Relaxed structures from a DFT study of interstitial Na at the Si core of the 30° Shockley partial in SiC (F-43m)

They can include metastable forms and reference structures, such as a clean host or a free molecule. Learned potentials proposed many of the starting structures, and made any amorphous part.

The defect in the dipole's cell (C288NaSi288, charge +3), relaxed in r2SCAN:
577
Lattice="16.4965 -15.1155 0.7512 15.6266 15.1155 -0.6638 0 0 12.3218" pbc="T T T"
C 9.609 7.223 -0.271
Si 20.333 5.358 -0.163
C 20.321 7.229 -0.171
Si 11.405 7.842 -0.19
Si 22.09 7.866 -0.229
C 11.423 9.749 -0.171
C 16.853 2.196 -0.051
Si 13.271 2.823 -0.09
Si 18.607 2.836 -0.073
C 13.223 4.709 -0.141
C 18.572 4.715 -0.121
Si 15.001 5.336 -0.12
C 14.986 7.224 -0.132
Si 16.766 7.852 -0.128
C 16.771 9.738 -0.105
Si 13.224 10.366 -0.111
Si 18.549 10.364 -0.124
C 18.569 12.248 -0.074
Si 11.668 0.299 0.042
Si 16.93 0.312 0.037
C 13.266 12.267 -0.044
Si 15.075 12.898 -0.025
C 9.975 -0.364 0.115
Si 9.989 -2.251 0.228
Si 20.61 -2.201 0.193
C 22.513 -5.346 0.319
Si 8.253 -4.812 0.365
Si 24.311 -4.725 0.397
C 8.274 -2.994 0.359
C 24.317 -2.809 0.354
C 6.463 -5.391 0.451
Si 4.708 -2.233 0.545
Si 26.247 -2.275 0.727
C 4.735 -0.338 0.655
Si 3.05 0.319 0.739
C 31.673 -0.32 0.831
Si 29.93 0.327 0.891
C 3.236 2.209 0.911
C 26.359 -0.278 1.026
Si 5.06 2.817 0.973
Si 26.533 2.924 1.147
C 5.098 4.71 1.058
C 26.548 4.779 1.169
Si 6.905 5.309 1.191
Si 8.71 7.853 1.246
C 7.368 -0.502 1.257
C 8.785 2.143 1.317
C 24.76 2.365 1.269
C 10.526 4.697 1.329
Si 22.99 5.4 1.289
C 22.985 7.258 1.293
Si 10.565 2.804 1.385
Si 21.258 2.861 1.413
C 15.903 4.711 1.428
C 21.236 4.733 1.368
Si 12.313 5.328 1.381
Si 17.672 5.344 1.418
C 12.305 7.222 1.364
C 17.657 7.225 1.408
Si 14.093 7.848 1.404
Si 19.429 7.857 1.379
C 14.106 9.742 1.429
C 19.43 9.733 1.398
Si 15.895 10.369 1.445
C 23.142 -0.293 1.508
C 14.182 2.194 1.475
C 19.516 2.205 1.472
Si 15.947 2.827 1.477
C 15.934 12.261 1.504
Si 17.725 12.895 1.493
C 12.527 -0.326 1.621
C 17.847 -0.319 1.592
Si 9.001 0.267 1.571
Si 14.279 0.31 1.586
Si 19.589 0.324 1.566
C 14.394 -12.898 1.685
Si 16.191 -12.267 1.666
C 16.23 -10.38 1.728
Si 18.021 -9.755 1.741
Si 16.218 -4.719 1.74
C 16.172 -2.834 1.691
Si 12.609 -2.209 1.707
Si 17.935 -2.205 1.69
Si 24.767 0.598 1.741
Si 12.698 -9.722 1.779
C 12.692 -7.85 1.796
C 18.032 -7.864 1.764
Si 14.468 -7.225 1.765
Si 19.819 -7.245 1.801
C 14.447 -5.345 1.753
C 19.811 -5.347 1.782
Si 10.888 -4.73 1.815
Si 21.595 -4.724 1.832
C 10.856 -2.852 1.78
C 21.56 -2.821 1.766
Si 7.359 -2.302 1.839
Si 23.336 -2.185 1.811
C 23.416 -7.891 1.921
Si 9.137 -7.238 1.895
C 9.125 -5.377 1.908
C 25.226 -5.342 1.972
Si 5.576 -4.76 2.007
C 5.589 -2.892 2.035
Si 27.04 -4.768 2.127
Si 5.798 0.273 2.112
C 27.109 -2.869 2.235
Si 28.921 -2.223 2.274
C 2.189 -0.326 2.271
Si 0.449 0.318 2.32
C 29.055 -0.324 2.421
Si 27.351 0.341 2.531
C 5.989 2.152 2.504
C 27.386 2.236 2.649
Si 25.666 5.406 2.732
Si 7.817 2.738 2.781
Si 23.884 2.981 2.84
C 7.813 4.659 2.767
C 23.879 4.815 2.82
Si 9.607 5.309 2.843
C 9.61 7.22 2.811
C 22.171 2.232 2.95
C 13.219 4.705 2.939
Si 20.335 5.362 2.914
C 14.987 7.224 2.948
C 20.323 7.235 2.908
Si 11.408 7.835 2.896
Si 22.092 7.876 2.85
C 11.43 9.732 2.921
C 11.483 2.182 2.967
C 16.858 2.199 3.029
Si 13.263 2.817 2.992
Si 18.611 2.839 3.004
C 18.575 4.718 2.958
Si 14.999 5.335 2.96
Si 16.767 7.854 2.952
C 16.777 9.742 2.975
Si 13.227 10.36 2.977
Si 18.559 10.37 2.956
C 18.6 12.26 3.005
C 15.197 -0.32 3.133
C 20.504 -0.308 3.129
Si 11.584 0.301 3.134
Si 16.945 0.315 3.116
Si 22.228 0.347 3.054
C 13.276 12.257 3.051
Si 15.076 12.895 3.065
C 17.059 -12.903 3.195
Si 18.861 -12.275 3.209
C 13.513 -2.838 3.246
Si 15.271 -2.204 3.219
C 9.791 -0.343 3.215
Si 13.545 -12.25 3.252
C 13.571 -10.368 3.301
C 18.906 -10.384 3.282
Si 20.704 -9.767 3.338
Si 15.355 -9.742 3.279
C 15.357 -7.857 3.3
Si 11.806 -7.224 3.348
Si 17.139 -7.233 3.301
C 11.788 -5.353 3.34
C 17.123 -5.345 3.288
Si 13.554 -4.718 3.294
Si 18.901 -4.722 3.306
C 18.858 -2.831 3.252
Si 9.944 -2.218 3.313
Si 20.626 -2.199 3.269
C 10.034 -7.856 3.409
C 20.722 -7.866 3.355
Si 22.517 -7.249 3.433
C 22.525 -5.331 3.399
C 24.34 -2.749 3.42
C 6.456 -5.371 3.532
Si 8.218 -4.729 3.451
Si 24.321 -4.696 3.473
C 8.179 -2.816 3.451
Si 4.769 -2.241 3.622
Si 26.189 -2.198 3.743
C 4.946 -0.349 3.712
Si 3.149 0.304 3.804
C 31.673 -0.324 3.927
C 26.434 -0.315 4.048
Si 29.945 0.323 3.982
C 3.26 2.198 3.985
Si 5.075 2.807 4.046
Si 24.794 0.546 4.058
C 5.104 4.707 4.13
Si 26.556 2.927 4.221
C 26.555 4.783 4.249
Si 6.907 5.309 4.267
Si 8.71 7.857 4.323
C 8.751 2.124 4.416
C 24.79 2.367 4.36
C 10.518 4.687 4.412
C 21.235 4.74 4.447
Si 22.986 5.413 4.372
C 12.305 7.215 4.448
C 22.983 7.266 4.376
Si 10.551 2.79 4.472
Si 21.256 2.869 4.482
C 15.903 4.711 4.508
Si 12.311 5.321 4.465
Si 17.671 5.344 4.497
C 17.656 7.225 4.488
Si 14.093 7.844 4.487
Si 19.428 7.856 4.459
C 14.109 9.737 4.513
C 19.427 9.731 4.482
Si 15.897 10.367 4.527
C 23.212 -0.269 4.643
Si 14.281 0.31 4.646
Si 19.598 0.331 4.646
C 14.182 2.195 4.551
C 19.517 2.21 4.552
Si 15.946 2.828 4.554
C 15.939 12.258 4.585
Si 17.729 12.896 4.568
Si 16.194 -12.264 4.749
C 12.533 -0.328 4.667
C 17.854 -0.316 4.679
C 14.404 -12.899 4.768
C 16.233 -10.377 4.809
Si 18.022 -9.75 4.822
C 18.034 -7.859 4.845
Si 14.471 -7.223 4.846
C 14.449 -5.342 4.835
Si 16.221 -4.717 4.821
C 10.856 -2.856 4.835
C 16.177 -2.831 4.773
C 21.58 -2.808 4.845
Si 12.609 -2.21 4.773
Si 17.941 -2.203 4.77
Si 8.929 0.26 4.822
Si 12.704 -9.719 4.858
C 12.695 -7.847 4.878
Si 19.823 -7.239 4.882
C 19.818 -5.34 4.863
Si 10.89 -4.731 4.882
Si 21.603 -4.714 4.91
Si 23.363 -2.159 4.884
C 23.417 -7.89 4.999
Si 9.137 -7.236 4.956
C 9.126 -5.377 4.953
C 25.222 -5.335 5.047
Si 5.572 -4.764 5.1
C 5.577 -2.9 5.149
Si 7.337 -2.294 5.101
Si 27.031 -4.749 5.196
C 27.073 -2.846 5.276
Si 28.897 -2.22 5.347
C 2.205 -0.324 5.322
Si 0.461 0.317 5.383
Si 5.721 0.29 5.366
C 29.036 -0.32 5.505
Si 27.32 0.348 5.566
C 5.956 2.176 5.602
C 7.34 -0.49 5.682
C 27.396 2.234 5.722
C 7.808 4.668 5.848
Si 25.664 5.411 5.806
Si 7.798 2.753 5.871
Si 23.884 2.955 5.879
C 23.883 4.798 5.896
Si 9.605 5.311 5.923
C 9.609 7.222 5.888
Si 22.087 7.872 5.933
C 11.5 2.183 6.046
C 22.165 2.252 6.027
C 13.224 4.708 6.021
C 18.57 4.718 6.038
Si 15.001 5.336 6.041
Si 20.329 5.362 5.993
C 14.987 7.222 6.03
C 20.32 7.232 5.988
Si 11.406 7.841 5.974
Si 16.766 7.851 6.034
C 11.424 9.743 5.994
Si 18.55 10.364 6.038
Si 22.247 0.394 6.104
C 16.851 2.198 6.107
Si 13.27 2.822 6.071
Si 18.603 2.84 6.082
C 16.772 9.736 6.058
Si 13.224 10.362 6.054
C 18.571 12.247 6.09
C 13.267 12.26 6.126
Si 15.075 12.895 6.143
C 15.176 -0.319 6.211
C 20.533 -0.302 6.217
Si 11.667 0.299 6.202
Si 16.929 0.315 6.194
C 17.065 -12.904 6.273
Si 13.552 -12.252 6.329
Si 18.866 -12.276 6.285
C 13.501 -2.834 6.326
C 18.866 -2.826 6.331
Si 15.262 -2.203 6.297
Si 20.637 -2.197 6.343
C 9.975 -0.363 6.276
C 13.574 -10.37 6.381
C 18.908 -10.384 6.357
Si 20.706 -9.772 6.415
Si 15.357 -9.742 6.359
C 15.359 -7.857 6.381
C 20.723 -7.87 6.435
Si 11.802 -7.22 6.428
Si 17.14 -7.232 6.382
C 11.778 -5.346 6.421
C 17.126 -5.343 6.369
Si 13.548 -4.716 6.373
Si 18.904 -4.72 6.385
Si 9.988 -2.25 6.389
C 10.025 -7.844 6.489
Si 22.516 -7.254 6.512
C 22.521 -5.335 6.48
Si 8.253 -4.809 6.526
Si 24.314 -4.705 6.55
C 8.274 -2.992 6.52
C 24.326 -2.762 6.497
C 6.462 -5.387 6.613
Si 4.709 -2.233 6.708
Si 26.16 -2.212 6.788
C 4.736 -0.338 6.819
Si 3.052 0.318 6.904
C 26.329 -0.302 7.039
C 31.682 -0.322 7.006
Si 29.94 0.323 7.052
C 3.237 2.209 7.074
Si 5.061 2.816 7.134
C 5.098 4.71 7.219
Si 26.56 2.921 7.276
C 26.548 4.773 7.322
C 7.369 -0.502 7.419
Si 24.771 0.533 7.357
C 24.776 2.329 7.411
Si 6.904 5.308 7.351
Si 22.983 5.411 7.444
Si 8.709 7.851 7.402
C 8.785 2.143 7.478
Si 10.565 2.804 7.546
C 10.526 4.697 7.49
C 21.23 4.742 7.525
Si 12.313 5.328 7.544
C 12.305 7.222 7.527
C 22.982 7.264 7.457
Si 19.429 7.857 7.541
C 14.18 2.194 7.635
C 19.506 2.209 7.627
Si 15.945 2.827 7.636
Si 21.239 2.875 7.559
C 15.903 4.711 7.59
Si 17.671 5.344 7.579
C 17.657 7.225 7.569
Si 14.093 7.847 7.567
C 14.106 9.74 7.593
C 19.43 9.733 7.56
Si 15.896 10.367 7.608
C 17.839 -0.318 7.745
Si 9.002 0.267 7.732
Si 14.277 0.31 7.745
Si 19.574 0.329 7.717
C 15.934 12.258 7.669
Si 17.725 12.894 7.656
Si 16.197 -12.268 7.83
C 16.171 -2.834 7.848
Si 17.931 -2.204 7.842
C 12.526 -0.326 7.781
C 23.205 -0.28 7.765
C 14.405 -12.9 7.85
C 16.233 -10.38 7.89
Si 18.023 -9.755 7.902
Si 12.702 -9.723 7.934
C 18.033 -7.863 7.926
Si 14.469 -7.226 7.924
C 14.446 -5.345 7.912
C 19.814 -5.344 7.944
Si 16.218 -4.719 7.898
C 10.855 -2.851 7.941
C 21.571 -2.812 7.928
Si 12.608 -2.209 7.867
C 12.692 -7.852 7.955
Si 19.821 -7.244 7.962
Si 10.888 -4.729 7.976
Si 21.598 -4.724 7.99
Si 7.36 -2.302 8.001
Si 23.356 -2.197 7.964
C 23.415 -7.893 8.08
Si 9.136 -7.235 8.055
C 9.125 -5.375 8.069
C 25.219 -5.344 8.125
Si 5.576 -4.759 8.169
C 5.59 -2.891 8.198
Si 27.025 -4.747 8.27
C 27.054 -2.834 8.342
Si 5.799 0.272 8.274
Si 28.884 -2.223 8.419
C 2.188 -0.326 8.437
Si 0.447 0.317 8.485
C 28.998 -0.321 8.566
Si 27.287 0.357 8.634
C 5.989 2.151 8.665
C 27.378 2.235 8.795
Si 7.818 2.738 8.942
C 7.813 4.659 8.928
Si 25.666 5.4 8.885
Si 23.846 2.973 8.958
C 23.878 4.801 8.964
Si 9.607 5.309 9.003
C 9.609 7.221 8.97
Si 22.091 7.877 9.014
C 11.483 2.182 9.129
C 22.138 2.244 9.095
C 13.22 4.705 9.101
C 18.572 4.718 9.119
Si 15 5.335 9.122
Si 20.332 5.364 9.076
C 14.987 7.223 9.11
C 20.322 7.236 9.07
Si 11.404 7.843 9.052
Si 16.768 7.852 9.114
C 16.777 9.74 9.137
C 11.419 9.75 9.071
Si 13.22 10.366 9.133
Si 18.559 10.369 9.118
Si 22.152 0.376 9.204
C 16.853 2.198 9.188
Si 13.263 2.817 9.154
Si 18.604 2.839 9.164
C 13.256 12.265 9.201
C 18.601 12.259 9.167
Si 15.063 12.896 9.22
C 15.191 -0.322 9.291
C 20.466 -0.314 9.275
Si 11.584 0.301 9.295
Si 16.936 0.314 9.274
C 17.059 -12.904 9.36
Si 13.546 -12.252 9.405
Si 18.86 -12.277 9.372
C 18.904 -10.386 9.443
Si 15.353 -9.744 9.439
C 17.117 -5.349 9.448
C 13.511 -2.84 9.406
C 18.842 -2.837 9.406
Si 15.268 -2.206 9.377
Si 20.596 -2.206 9.411
C 9.791 -0.344 9.377
C 13.566 -10.372 9.46
Si 20.702 -9.772 9.499
C 15.354 -7.86 9.461
C 20.718 -7.872 9.517
Si 11.804 -7.228 9.507
Si 17.135 -7.237 9.462
C 11.786 -5.356 9.5
Si 13.552 -4.721 9.454
Si 18.893 -4.729 9.464
Si 9.944 -2.218 9.474
C 10.031 -7.863 9.567
Si 22.512 -7.262 9.593
C 22.514 -5.345 9.562
Si 8.218 -4.73 9.613
Si 24.311 -4.732 9.63
C 8.18 -2.817 9.613
C 24.31 -2.793 9.567
C 6.456 -5.371 9.695
Si 4.77 -2.241 9.783
Si 26.146 -2.222 9.862
C 4.947 -0.349 9.874
Si 3.15 0.303 9.965
C 26.258 -0.29 10.113
C 31.642 -0.322 10.083
Si 29.905 0.329 10.133
Si 24.65 0.596 10.099
C 3.26 2.196 10.147
Si 5.075 2.805 10.208
C 5.103 4.704 10.292
Si 26.543 2.919 10.362
C 26.544 4.771 10.405
Si 6.906 5.306 10.428
C 24.755 2.344 10.466
Si 22.987 5.399 10.534
C 22.984 7.256 10.533
Si 8.709 7.85 10.484
C 8.751 2.124 10.577
Si 10.552 2.79 10.633
C 10.518 4.689 10.573
C 21.231 4.737 10.608
Si 12.31 5.323 10.624
C 12.302 7.22 10.605
C 17.657 7.223 10.65
Si 14.092 7.846 10.646
Si 19.428 7.855 10.622
C 19.428 9.73 10.644
C 23.114 -0.27 10.717
C 14.183 2.193 10.713
C 19.507 2.206 10.711
Si 15.947 2.826 10.717
Si 21.242 2.869 10.652
C 15.903 4.71 10.67
Si 17.672 5.343 10.66
C 14.105 9.741 10.67
Si 15.896 10.368 10.685
C 15.934 12.26 10.74
Si 17.726 12.896 10.726
C 12.533 -0.329 10.829
C 17.835 -0.32 10.833
Si 14.281 0.308 10.808
Si 19.571 0.324 10.81
C 14.388 -12.898 10.93
Si 16.186 -12.266 10.91
C 16.169 -2.836 10.933
Si 12.608 -2.212 10.934
Si 17.929 -2.207 10.93
C 16.226 -10.38 10.97
Si 18.017 -9.755 10.983
Si 12.698 -9.725 11.017
C 12.689 -7.853 11.038
C 18.027 -7.866 11.006
Si 19.814 -7.251 11.043
Si 14.466 -7.228 11.007
C 19.801 -5.356 11.024
C 14.444 -5.347 10.996
Si 10.889 -4.734 11.043
Si 16.216 -4.721 10.982
C 10.856 -2.858 10.996
C 21.51 -2.844 10.996
Si 23.248 -2.257 10.968
Si 8.93 0.26 10.984
Si 9.136 -7.242 11.117
C 9.126 -5.382 11.114
Si 21.58 -4.749 11.073
C 23.415 -7.895 11.16
C 25.218 -5.344 11.209
Si 5.572 -4.764 11.261
C 5.577 -2.9 11.31
Si 7.337 -2.295 11.262
Si 27.023 -4.746 11.352
C 27.056 -2.82 11.432
Si 28.885 -2.214 11.5
C 2.197 -0.323 11.478
Si 0.451 0.318 11.536
Si 5.722 0.289 11.527
C 28.97 -0.311 11.65
C 7.341 -0.49 11.843
Si 27.259 0.39 11.788
C 5.956 2.176 11.764
C 27.36 2.253 11.888
Na 24.747 -0.71 12.044
Si 7.798 2.753 12.033
C 7.808 4.668 12.01
C 23.883 4.774 12.048
Si 25.66 5.4 11.972
Si 23.868 2.92 12.073
Si 9.605 5.311 12.085
C 11.5 2.183 12.207
C 22.149 2.233 12.182
Si 22.207 0.368 12.29
C 17.059 -12.904 12.432
Si 18.863 -12.277 12.445
C 15.176 -0.321 12.375
C 20.495 -0.312 12.358
Si 13.536 -12.248 12.491
C 13.565 -10.37 12.542
C 18.905 -10.387 12.518
Si 15.351 -9.744 12.521
C 15.354 -7.86 12.542
Si 17.135 -7.236 12.543
C 17.119 -5.348 12.53
Si 13.547 -4.718 12.535
Si 18.895 -4.727 12.549
C 13.501 -2.836 12.488
C 18.85 -2.835 12.493
Si 15.262 -2.205 12.46
Si 20.704 -9.776 12.576
C 10.023 -7.852 12.649
C 20.719 -7.875 12.595
Si 11.8 -7.224 12.59
C 11.777 -5.349 12.582
Si 22.512 -7.261 12.674
